Computed values

O-vacancy defect near the interface of an amorphous Al2O3 film on amorphous InGa3Zn2O8, 2.3 Å into the amorphous InGa3Zn2O8 from interface 2, total charge 0, reaction: the O vacancy + H2 → 2 H on its cations | RPBE (remark: one path at one site in one model; only one step of a longer route, starting from an intermediate; not checked against measurements) | energy barrier from the initial state to the transition state: 0.56 eV | energy of the transition state relative to the final state: 1.20 eV | ΔE_rxn: -0.64 eV
V_Ga near the interface of pseudomorphic In0.5Ga0.5As on InP(001), 8.1 Å deep in In0.5Ga0.5As, measured from interface 1, 4-fold coordinated by As | HSE (remark: one site in one model; one charge is only metastable; the defect moves or rebonds away from this site; not converged with the cell's size; this method missed its lab check) | Fermi level position above the In0.5Ga0.5As VBM where the stable charge state changes between +1 and -3: 0.56 eV | (+1/-3) charge transition level below the CBM of In0.5Ga0.5As: -0.05 eV | Fermi level position above the InP VBM where the stable charge state changes between +1 and -3: 1.03 eV | (+1/-3) charge transition level below the CBM of InP: 0.29 eV
3C-SiC (space group #216), Cu incorporated on the C sublattice, charge state +2, 1 unpaired electron, free-carrier scattering neglected | HSE06 (partly with r²SCAN force constants) + T-matrix and Boltzmann transport (remark: the same calculation in r2SCAN missed its lab check on dopants that give free carriers; the defect's scattering is probably a little low; leaves out scattering by the defect's spin or reorientation; may not be converged in the phonon mesh; rough, as its electronic state depends on the k-points) | lattice heat conductivity for 1 × 10¹⁷ defects per cubic centimetre at 300 K: 537 W/(m·K) | κ_L at 300 K with 1 × 10¹⁸ defects/cm³: 503 W/(m·K) | phonon thermal conductivity at 300 K and a defect density of 1 × 10¹⁹ cm⁻³: 361 W/(m·K) | lattice thermal conductivity (LTC) with 1 × 10^20 defects/cm^3 at T = 300 K: 146 W/(m·K)
gaseous SbOBr3, name: tribromooxoantimony | G0W0@ωB97X-D3(BJ)//ωB97X-D3(BJ) | binding energy of the occupied level numbered 1 from the HOMO, degenerate sets counted once: 10.7 eV
hydroxylated monoclinic ZrO2(-111), with 4.5 bridging OH per nm², surface Zr atom (bonded to 6 O, and to O of the adsorbate; 1.6 Å below the adsorbate-free surface's top heavy atom) beside intact adsorbed N2O, coverage 0.75 per nm² | HSE06 ΔSCF on r²SCAN+rVV10 geometries (remark: its lab check passed, but had no case like this; less sure for a transition metal in a compound) | zirconium 3d5/2 core-electron binding energy shift (ΔCEBE) from the same level in the substrate: -0.19 eV
CH3CH2I* → C2H5* + I* on Rh(111) precovered with 1.3 hfac nm⁻², 1.57 nm² cell, hfac: hexafluoroacetylacetonate | RPBE//rev-vdW-DF2 (remark: the clean surface's cell may differ in width; further bonds break past the saddle) | difference in gas-referenced transition-state energy between the covered and clean surfaces (covered − clean): -0.32 eV
quartz-type GeO2, Y incorporated on the Ge sublattice neighboring P incorporated on the Ge sublattice, charge +1, spin 1/2, about C1 symmetry, nucleus: Ge with 4 O at 1.71 to 1.77 Å, 4.04 Å from the atom with the most spin | HSE (remark: a lower, rearranged state exists; the isotropic part lacks core polarization) | isotropic component of the germanium-73 hyperfine tensor: 1.18 MHz | anisotropic ⁷³Ge hyperfine coupling constant b (A∥ = a + 2b): -0.07 MHz
non-crystalline MgSiO3, reaction Si-O + H2 → Si-H + H-O of one molecule with one Si-O bond, minimum over the sampled bonds of this type | rev-vdW-DF2 on r²SCAN+rVV10 geometries (remark: barely checked against measurements; a learned potential made the glass; probably about 0.2 eV too low, to judge by coupled cluster on molecules; the search is unsure in glasses with a metal) | saddle-point energy (isolated molecule + pristine glass taken as zero): 1.56 eV
cubic Y2O3, Ni incorporated on the Y sublattice, Y site in a shell of 6 O, mean radius 2.28 Å, charge states +1 and 0 with net moments of 0 μB and 1 μB respectively | r²SCAN (remark: a lower electronic state was found; from an extrapolated curve; such barriers missed their lab check, and real ones can be far lower) | classical electron capture barrier at charge +1 from the configuration coordinate diagram: 2.13 eV
product complex of the gas-phase ligand exchange SiH(CH3)2(N(CH3)2) + Al(CH3)3 → Si(CH3)3(N(CH3)2) + AlH(CH3)2, S = 0 | PW6B95-D3(BJ)//ωB97X-D3(BJ) (remark: not checked against measurements) | ΔH(298 K) relative to separated reactants: -111.5 kJ/mol
hydroxylated monoclinic HfO2(-111), with 2.3 terminal OH, 2.3 bridging OH and 2.3 H2O per nm², N atom (in C6H18N3Sn; bonded to 2 C and Sn) of the adsorbed product of the step O-H* + Sn(NMe2)4 → O-Sn(NMe2)3* + HNMe2, coverage 0.76 per nm² | HSE06 ΔSCF on r²SCAN+rVV10 geometries (remark: its lab check passed, but had no case like this; the product may have lower forms) | N 1s BE (vs. E_vac of the adsorbate-free surface, one-point calibration to experiment): 402.43 eV
wurtzite AlN (space group P63mc), Be on Al's site next to Ge on Al's site, charge +1, spin 1/2, about C1 symmetry, nucleus: Al with 4 N at 1.86 to 1.90 Å, 1.88 Å from the atom with the most spin | PBEsol on HSE06 geometries (remark: the isotropic part lacks core polarization) | ²⁷Al isotropic hyperfine coupling constant: -21.9 MHz | ²⁷Al anisotropic hyperfine constant b (A∥ = a + 2b): 0.88 MHz
zinc-blende GaAs (space group #216), N incorporated on the As sublattice neighboring a Ga antisite on the As site, charge +1, spin 1/2, about C1 symmetry, nucleus: Ga with 3 As at 2.43 to 2.45 Å and 1 Ga at 2.56 Å, 2.56 Å from the atom with the most spin | PBEsol on HSE06 geometries (remark: the isotropic part lacks core polarization) | ⁶⁹Ga isotropic hyperfine coupling: 213 MHz | ⁶⁹Ga anisotropic hyperfine parameter b (A∥ = a + 2b): 46.8 MHz
amorphous Ga2O3 (a-Ga2O3), Ga atom (bonded to 5 O; 3.70 Å from the defect) at an O vacancy holding two H (charge +2; as one H on metal and a hydroxyl; the missing O was bonded to 3 Ga; nearest metals Ga at 1.8 Å, Ga at 1.9 Å, Ga at 2.3 Å, Ga at 3.0 Å and Ga at 3.7 Å) | HSE06 on r²SCAN geometries (remark: such values missed their lab check; a learned potential made the glass; the sign means little, as η is near 1) | C_Q(⁷¹Ga): 17.4 MHz
Si vacancy near the interface of SiO2 on the polar faces of 4H-SiC (model 3), 0.6 Å into 4H-SiC from interface 1, the Si face (0001) against SiO2, site bonded to 3 C + 1 O | r²SCAN (remark: one site in one model; the defect moves or rebonds away from this site; includes a wider rearrangement of the stack; its rebonding leaves an atom further out short of a bond; a broken-symmetry spin state; the same calculation in HSE06 missed its lab check) | effective correlation energy U_eff at charge state +1: 0.95 eV | effective correlation energy U_eff at charge state 0: 0.23 eV
gas-phase electron-impact dissociative ionization NbCl5(C2H4) + e⁻ → C2H4⁺ + NbCl5 + 2e⁻ | B2GP-PLYP-D3(BJ)//ωB97X-D3(BJ) (remark: not checked against measurements) | thermodynamic energy threshold E_thr at 0 K: 10.58 eV